Simulation summary

## Ba3Sn2O7 (I4/mmm)
r²SCAN results
density: 6.82 g/cm^3
ΔE vs. competing phases: -1 meV atom⁻¹
E_coh per atom: 5.26 eV/atom

## Li2Al2SiS6 (Cc)
r²SCAN results
density: 2.08 g/cm^3
ΔE vs. competing phases: 22 meV atom⁻¹
E_coh per atom: 4.23 eV/atom

## monoclinic SrCaIBr3 (P21/c, No. 14)
r²SCAN+rVV10 results
density: 4.18 g/cm^3
ΔE vs. competing phases: 25 meV atom⁻¹
E_coh per atom: 3.91 eV/atom

## monoclinic PtTe2 (P21/c, No. 14)
r²SCAN+D4 results
density: 9.99 g/cm^3
ΔE vs. competing phases: 167 meV atom⁻¹
electronic DOS g(EF): 0.42 per eV per atom
experiment: PtTe2 (moncheite, P-3m1): density 10.16 g/cm³

## rhombohedral MgAlSbTe (R3m, No. 160)
r²SCAN+rVV10 results
density: 4.00 g/cm^3
ΔE vs. competing phases: 55 meV atom⁻¹
E_coh per atom: 3.29 eV/atom

## NiSi4 (P3m1), no spin
r²SCAN results
density: 3.47 g/cm^3
E_coh per atom: 4.75 eV/atom
electronic DOS g(EF): 0.186 per eV per atom

## trigonal MgS (P3m1, No. 156)
r²SCAN results
density: 2.15 g/cm^3
ΔE vs. competing phases: 70 meV atom⁻¹
E_coh per atom: 3.94 eV/atom
experiment: MgS (Fm-3m): density 2.68 g/cm³ (pycnometry), cohesive energy 739 kJ/mol (heats of formation)

## rhombohedral MgReC2 (R-3m, No. 166)
r²SCAN results
density: 9.31 g/cm^3
E_coh per atom: 5.71 eV/atom
electronic DOS g(EF): 0.414 per eV per atom

## Nb4CoCu (P4/mcc)
r²SCAN results
density: 8.67 g/cm^3
E_coh per atom: 5.73 eV/atom
electronic DOS g(EF): 1.134 per eV per atom

## triclinic KNa7Be4I16 (P-1, No. 2)
r²SCAN+rVV10 results
density: 3.78 g/cm^3
ΔE vs. competing phases: 22 meV atom⁻¹
E_coh per atom: 2.82 eV/atom

## Li2Si2O5 (Ccc2)
r²SCAN results
density: 2.45 g/cm^3
E_coh per atom: 5.80 eV/atom
experiment: density 2.454 g/cm³ (orthorhombic)

## orthorhombic CsF3 (Cmcm, No. 63)
r²SCAN results
density: 4.05 g/cm^3
ΔE vs. competing phases: 12 meV atom⁻¹
E_coh per atom: 2.40 eV/atom

## tetragonal TeO2 (P41212, No. 92)
r²SCAN+rVV10 results
density: 5.24 g/cm^3
E_coh per atom: 3.84 eV/atom
experiment: density 5.9 g/cm³ (paratellurite, single crystal, 293 K), cohesive energy 241.8 kcal/mol

## orthorhombic LaCoNiAl5 (Imm2, No. 44)
r²SCAN results
density: 4.79 g/cm^3
ΔE vs. competing phases: 16 meV atom⁻¹
E_coh per atom: 4.47 eV/atom
electronic DOS g(EF): 0.38 per eV per atom

## tetragonal MgAlGe (P4/nmm, No. 129)
r²SCAN results
density: 3.64 g/cm^3
E_coh per atom: 3.06 eV/atom
electronic DOS g(EF): 0.196 per eV per atom

## rhombohedral RbRhO2 (R-3m, No. 166)
r²SCAN results
density: 6.77 g/cm^3
ΔE vs. competing phases: 4 meV atom⁻¹
E_coh per atom: 4.15 eV/atom

## Sr(PF6)F (P21/m)
r²SCAN results
density: 3.42 g/cm^3
E_coh per atom: 4.58 eV/atom

## orthorhombic ScInOBr2 (Pmmn, No. 59)
r²SCAN+rVV10 results
density: 4.46 g/cm^3
E_coh per atom: 4.62 eV/atom

## orthorhombic Cs2HfO3 (Cmcm, No. 63)
r²SCAN+rVV10 results
density: 5.44 g/cm^3
ΔE vs. competing phases: 109 meV atom⁻¹
E_coh per atom: 5.45 eV/atom

## Li2Ti2ON2 (R3m)
r²SCAN results
density: 4.11 g/cm^3
ΔE vs. competing phases: 160 meV atom⁻¹
E_coh per atom: 5.36 eV/atom
electronic DOS g(EF): 0.29 per eV per atom

## tetragonal Ni3CdZn2 (P4/mmm, No. 123)
r²SCAN results
density: 9.22 g/cm^3
ΔE vs. competing phases: 39 meV atom⁻¹
E_coh per atom: 3.13 eV/atom
electronic DOS g(EF): 0.48 per eV per atom

## orthorhombic Cs2Pb2O3 (Pmmn, No. 59)
r²SCAN+rVV10 results
density: 6.59 g/cm^3
ΔE vs. competing phases: 5 meV atom⁻¹
E_coh per atom: 3.76 eV/atom

## triclinic In9Ta4F24 (P-1, No. 2), spin-unpolarized
r²SCAN+rVV10 results
density: 5.74 g/cm^3
E_coh per atom: 4.80 eV/atom
electronic DOS g(EF): 0.08 per eV per atom

## monoclinic Rb3MoN3 (C2/m, No. 12)
r²SCAN results
density: 4.17 g/cm^3
ΔE vs. competing phases: 27 meV atom⁻¹
E_coh per atom: 3.62 eV/atom

## orthorhombic LiAgMoO4 (Imma, No. 74)
r²SCAN results
density: 5.10 g/cm^3
ΔE vs. competing phases: 46 meV atom⁻¹
E_coh per atom: 4.83 eV/atom

## hexagonal B2S3 (P63/mcm, No. 193)
r²SCAN results
density: 2.02 g/cm^3
ΔE vs. competing phases: 96 meV atom⁻¹
E_coh per atom: 4.64 eV/atom
experiment: B2S3 (phase not stated): density 1.93 g/cm³, cohesive energy 4.4 eV per atom (heats of formation)

## Ba2ZnAlGe2 (P3m1)
GGA-PBEsol results
density: 5.23 g/cm^3
electronic DOS g(EF): 0.58 per eV per atom

## boron subarsenide (B6As)
r²SCAN results
density: 3.59 g/cm^3
ΔE vs. competing phases: -180 meV atom⁻¹
E_coh per atom: 5.93 eV/atom
experiment: density 3.583 g/cm³ (boron carbide type, rhombohedral, 300 K, X-ray)

## hexagonal ScAl2B6 (P6/mmm, No. 191)
r²SCAN results
density: 3.38 g/cm^3
ΔE vs. competing phases: 38 meV atom⁻¹
E_coh per atom: 5.71 eV/atom
electronic DOS g(EF): 0.18 per eV per atom

## monoclinic RbYSnF6 (P21/m, No. 11)
r²SCAN results
density: 4.24 g/cm^3
ΔE vs. competing phases: 69 meV atom⁻¹
E_coh per atom: 4.92 eV/atom

## PON (Cc)
GGA-PBEsol results
density: 2.66 g/cm^3

## hexagonal Zr3P2Te (P63/mmc, No. 194)
r²SCAN results
density: 6.27 g/cm^3
ΔE vs. competing phases: 74 meV atom⁻¹
E_coh per atom: 5.71 eV/atom
electronic DOS g(EF): 0.68 per eV per atom